{"compound": "ordered GaTe0.5S0.5", "system": "two-dimensional (2D) nanosheet", "method": "PBEsol", "calculated energy band gap [eV]": 0.90}
{"compound": "CuAu-I ordered In0.5Ga0.5As", "space_group": "P-4m2, #115", "system": "S-for-As substitution (S_As), 1/16 substitution", "method": "MACE-MPA-0 (machine-learned potential)", "substitutional energy [eV]": -0.20}
{"compound": "(1 1 0)-oriented rock-salt NaCl surface", "system": "t_film = 10.0 Å", "method": "HSE06@PBE", "calculated minimum direct band gap [eV]": 5.522, "experimental value": "bulk NaCl (Fm-3m): band gap = 9.0 eV"}
{"compound": "Ta-Nb-Mo compound TaNbMo3", "space_group": "R3m, #160", "system": "(11-20) surface plane, t_film = 4.5 Å", "method": "revPBE", "N(E) within ~0.2 eV of EF [states/eV per atom]": 1.279}
{"compound": "ordered Cs0.25Rb0.75H", "space_group": "Pm-3m, #221", "method": "r2SCAN", "me* [m_e]": 0.49}
{"compound": "Pb2SnSe3 (lead tin selenide)", "space_group": "Immm, #71", "method": "PBEsol", "atomic volume [Å3/atom]": 27.7}
{"compound": "(0001)-oriented corundum-type In2O3 surface", "system": "t_film = 4.8 Å", "method": "LDA", "valence band maximum below the vacuum level [eV]": 6.01, "experimental value": "In2O3 (Ia-3): ionisation energy = 8.15 eV"}
{"compound": "YSc5In2N8", "space_group": "R3m", "system": "neutral In vacancy (site 2 of 2), 48-atom cell", "method": "PBE", "remark": "doubtful: the moment doesn't fit the electron count, so bands are partly filled on this k-mesh", "net spin magnetisation per cell [μB]": 0.875, "maximum local spin moment [μB]": 0.086}
{"compound": "TaW2N3 (tantalum tungsten nitride)", "space_group": "P-6m2, #187", "method": "PBE", "second-order elastic constant C33 [GPa]": 693.8, "second-order elastic constant C44 [GPa]": 124.8}
{"compound": "Ag2S (silver sulfide)", "space_group": "Cmcm, #63", "system": "(1 0 0) surface plane, t_film = 9.2 Å", "method": "r2SCAN+D3(BJ)-ATM", "remark": "doubtful: it includes the strain energy of another functional's geometry", "specific surface energy [J/m²]": 0.39}
{"compound": "WTeSe", "space_group": "Pm", "method": "r2SCAN+rVV10", "N(E) within ~0.4 eV of EF [states/eV per atom]": 0.218}
{"compound": "rock-salt BaS", "space_group": "Fm-3m, #225", "system": "neutral vacancy on the Ba sublattice (V_Ba), periodic cell with 32 atoms", "method": "PBE", "average outward displacement of the defect's nearest neighbors [angstrom]": 0.167, "maximum host-atom displacement [angstrom]": 0.167}
{"compound": "LiMoC2 (lithium molybdenum carbide)", "space_group": "R-3m, #166", "method": "LDA", "calculated energy band gap [eV]": 0.00}
{"compound": "ordered AlSeCl0.5Br0.5", "space_group": "Pmm2, #25", "system": "S-for-Br substitution (S_Br), -1.2% biaxial strain in the (001) plane (indexed on the ordered cell), 1 in 4", "method": "PBE+D4", "remark": "doubtful: it includes the strain energy of another functional's geometry", "substitutional energy [eV]": 1.28}
{"compound": "Li-Mg compound Li3Mg2", "space_group": "C2/m, #12", "system": "(0 0 1) surface plane, t_film = 8.9 Å", "method": "RPBE", "calculated energy band gap [eV]": 0.00}
{"compound": "ordered BaZr0.5Ti0.5O3", "space_group": "Fm-3m, #225", "system": "Ni-for-Ti substitution (Ni_Ti), 1/4 substitution", "method": "PBEsol", "unit-cell edge length a [angstrom]": 8.129, "avg. dopant–NN distance (6 neighbors) [angstrom]": 1.943, "ΔV_atom/V_atom [%]": -1.335}
{"compound": "CoNi3Si8 (cobalt nickel silicide)", "space_group": "P4/mmm, #123", "system": "Al-for-Ni substitution (Al_Ni) (site 1 of 2), 1/12 substitution", "method": "MACE-MPA-0 (machine-learned potential)", "substitutional energy [eV]": 2.72}
{"compound": "H2CrO2", "space_group": "Cmc2_1, #36", "method": "vdW-DF-cx", "remark": "not the ground state", "maximum local spin moment [μB]": 3.630}
{"compound": "GeBiSb3Te7", "space_group": "P3m1, #156", "system": "neutral vacancy on the Te sublattice (V_Te) (site 1 of 7), 36-atom cell, μi = μi(pure element)", "method": "LDA", "remark": "doubtful: it includes the strain energy of another functional's geometry", "formation enthalpy [eV]": 1.85}
{"compound": "Ge7Si5", "space_group": "P3m1", "system": "neutral Ge vacancy (site 2 of 7), 48-atom cell", "method": "HSE06", "remark": "doubtful: the moment doesn't fit the electron count, so bands are partly filled on this k-mesh", "calculated energy gap between occupied and unoccupied states [eV]": 0.000, "net spin magnetisation per cell [μB]": 1, "maximum local spin moment [μB]": 0.187}
{"compound": "spinel Fe2ZnO4", "method": "PBEsol", "remark": "not the ground state; doubtful", "magnetization M [Bohr magnetons per atom]": 1.08}
{"compound": "Ta2NbC3 (tantalum niobium carbide)", "space_group": "Immm, #71", "system": "(0 1 0) surface plane, t_film = 6.7 Å", "method": "LDA", "remark": "doubtful: it includes the strain energy of another functional's geometry", "specific surface energy [J/m²]": 2.06}
{"compound": "BeMgO2 (beryllium magnesium oxide)", "space_group": "P3m1, #156", "system": "(11-20) surface plane, t_film = 6.1 Å", "method": "PBEsol", "electron affinity [eV]": 2.19}
{"compound": "hexagonal TaSi2", "method": "PBEsol", "N(E) within ~0.2 eV of EF [states/eV per atom]": 0.364}
{"compound": "Fe-Co-Ni compound Fe5Co4Ni", "space_group": "P4/mmm, #123", "system": "(1 1 0) surface plane, t_film = 5.9 Å", "method": "PBEsol", "magnetization M [Bohr magnetons per atom]": 2.16}
{"compound": "CsRbZrF6 (cesium rubidium zirconium fluoride)", "space_group": "P3m1, #156", "method": "r2SCAN", "maximum zone-centre vibrational frequency of the computational cell [cm^-1]": 573.6, "enthalpy of mixing ΔH_mix from the P-3m1 end members Cs2ZrF6 and Rb2ZrF6 [meV/atom]": 6.186}
{"compound": "ordered Ta0.5Nb0.5C", "space_group": "P-6m2, #187", "system": "neutral vacancy on the Nb sublattice (V_Nb), 32-atom cell, μi = μi(pure element)", "method": "SCAN", "remark": "doubtful: it includes the strain energy of another functional's geometry", "formation enthalpy [eV]": 4.45}
{"compound": "InGa2P3 (indium gallium phosphide)", "space_group": "Imm2, #44", "system": "(0 1 0) surface plane, t_film = 17.7 Å", "method": "PBEsol", "electron affinity [eV]": 4.48}
{"compound": "HfTaSi (hafnium tantalum silicide)", "space_group": "Pnma, #62", "system": "(0 1 0) surface plane, t_film = 7.2 Å", "method": "optB88-vdW", "E_vac − EF [eV]": 4.08}
{"compound": "ordered AlTe0.5Se0.5", "space_group": "R3m, #160", "system": "two-dimensional (2D) nanosheet, N = 4 layers", "method": "r2SCAN+rVV10", "calculated minimum direct band gap [eV]": 1.902}
{"compound": "(0001)-oriented hcp Ag surface", "system": "t_film = 4.8 Å", "method": "WC", "E_vac − EF [eV]": 4.72, "experimental value": "Ag (fcc, Fm-3m): work function = 4.31 eV (thermionic)"}
{"compound": "(1 0 0)-oriented monoclinic Ga2O3 surface", "system": "t_film = 6.0 Å", "method": "HSE06@PBE", "calculated energy band gap [eV]": 3.95, "experimental value": "bulk Ga2O3 (β, C2/m): optical gap = 4.7 eV (single crystal, (100) face, UV transmission)"}